monoclinic strontium iron fluoride (SrFeF$_5$) [#14] by r2SCAN+U and HSE06 => strongest IR peak position 473 cm⁻¹, integrated intensity of the strongest infrared absorption band 210 km/mol, total IR intensity 2040 km/mol, highest polar longitudinal optical phonon frequency 607 cm⁻¹
monoclinic lithium gold iodide (LiAuI$_4$) [#14] by r2SCAN+rVV10 and r2SCAN => strongest IR peak position 228 cm⁻¹, integrated intensity of the strongest infrared absorption band 254 km/mol, total IR intensity 895 km/mol, highest polar longitudinal optical phonon frequency 249 cm⁻¹